cubic Nd$_{2}$O$_{3}$ was studied in r2SCAN shifted to the HSE06 gap (remark: 4f levels left out), where its RI (long-wavelength limit) equals 1.95, its ε$_{∞}$ equals 3.79, its optical constant n at 589 nm equals 1.98, its V$_{d}$ equals 37, its direct absorption edge (α = 1 μm⁻¹) equals 5.19 eV and its calculated E$_{onset}$ − E$_{g}$ equals 0.07 eV. Experimentally, it has a refractive index of 1.93 (6-coordinated Nd, at 589 nm, mean over crystal directions if anisotropic). Within r2SCAN, W$_{2}$PdPt$_{3}$ in Pmm2, #25 is found to have an ε$_{2}$^inter(3 eV) of 29 and an ε$_{2}$^inter(5 eV) of 10. Within r2SCAN, Y$_{2}$Rh$_{5}$P$_{2}$ in P4/mmm, #123 is found to have an optical reflectivity R at 450 nm of 55 %, an optical reflectivity R at 550 nm of 58 %, an optical reflectivity R at 633 nm of 58 % and an optical reflectivity R at 650 nm of 58 %. Within r2SCAN, Ti2AgAl in P4/mmm is found to have a mean atomic volume of 17 Å³ per atom. Within r2SCAN, Ti2PtCuGa2 in P-6m2 is found to have an electronic density of states N(E$_{F}$) with SO coupling of 0.42 per eV per atom. Ba$_{3}$Cu$_{2}$Sb$_{4}$ in C2/m, #12 was studied in r2SCAN+rVV10, where its incompressibility equals 41 GPa. Na4NpO2(CO3)3 in Cc was studied in r2SCAN+U, where its per-atom electron population of the occupied O(2p) states equals 4.7 and its O 2p-band center vs. VBM (occupied states) equals -2.69 eV. C$_{10}$H$_{23}$NOZn in P-1, #2 was studied in r2SCAN+rVV10, where its average Bader charge of N equals -1.08 e, its average Bader charge of H equals 0.00 e, its average Bader charge of Zn equals 1.07 e, its average Bader charge of C equals 0.12 e and its average Bader charge of O equals -1.23 e. Within r2SCAN+U, Tl2SrUBr8 in P-1 is found to have an electron effective mass m$_{e}$* (3° off the b-axis) of 19 m₀. LaFe6Ga6 in Immm was studied in r2SCAN, where its mean atomic volume equals 15 Å³ per atom. Ti$_{3}$Rh$_{4}$In in Pmma, #51 was studied in r2SCAN, where its wavelength at the reflectance minimum equals 650 nm and its reflectivity at the dip wavelength equals 45 %. Within r2SCAN, Ca$_{2}$Ni$_{3}$Si$_{2}$ in C2/m, #12 is found to have an ε$_{2}$^inter(0.5 eV) of 62, an ε$_{2}$^inter(0.75 eV) of 30, an ε$_{2}$^inter(1 eV) of 17, an ε$_{2}$^inter(1.25 eV) of 17, an ε$_{2}$^inter(1.5 eV) of 16 and an ε$_{2}$^inter(2 eV) of 14.